Simulation summary

Q: What does DFT-r2SCAN give for a Cd atom occupying an In lattice site (CdIn) in InPd₂Ti₂Sb (space group Fdd2) (1 of 4 replaced)?
A: The a is 8.725 Å, the unit cell dimension b is 8.701 Å, the lattice parameter c is 12.41 Å, the average nearest-neighbor distance at the 10-coordinate dopant site is 2.923 Å and the relative change in mean atomic volume is 0.053 %.

Q: What does DFT-r2SCAN give for ZnCuP₂O₇ (space group C2)?
A: The a is 6.717 Å, the unit cell dimension b is 8.197 Å and the lattice parameter c is 4.542 Å.

Task: estimate the DFT-r2SCAN result for W substituting for Mo (site 1 of 2) in Mo2RuSe4 (space group P-1) (1 in 8).
Answer: a 6.707 Å, unit cell dimension b 6.705 Å, lattice parameter c 6.818 Å, average nearest-neighbor distance at the 9-coordinate dopant site 2.616 Å and relative change in mean atomic volume -0.027 %

Task: estimate the DFT-PBEsol result for a slab model of the (0001) surface of Bi₃Mn₂ (with a thickness of about 9 Å).
Answer: a 6.888 Å, avg. NN distance rNN 2.666 Å and vertical distance between the top and bottom atoms 8.065 Å

Q: What does DFT-HSE06 give for ZnSb2 (space group P21/c)?
A: The a is 10.18 Å, the unit cell dimension b is 8.532 Å, the lattice parameter c is 8.882 Å, the crystal density is 5.451 g/cc, the avg. NN distance rNN is 2.659 Å and the lattice angle β of the conventional cell is 102.6 degrees.

Task: estimate the DFT-HSE06 result for ZnHgBe₂S₄ (space group Cm).
Answer: a 12.52 Å, unit cell dimension b 3.693 Å, lattice parameter c 6.435 Å, crystal density 4.668 g/cc, avg. NN distance rNN 2.182 Å and lattice angle β of the conventional cell 99.71 degrees

Q: What does DFT-HSE06 give for a Ga atom occupying an Al lattice site (GaAl) in AlMgNO (space group Pca2₁) (12.5% Ga-doped)?
A: The a is 5.533 Å, the unit cell dimension b is 6.363 Å, the lattice parameter c is 5.076 Å, the average nearest-neighbor distance at the 4-coordinate dopant site is 1.927 Å and the relative change in mean atomic volume is 0.722 %.

Q: What does DFT-r2SCAN give for SrCa2Zn3 (space group P4/mmm)?
A: The a is 3.734 Å, the lattice parameter c is 11.17 Å, the crystal density is 3.882 g/cc, the avg. NN distance rNN is 3.190 Å and the smallest interatomic separation is 3.147 Å.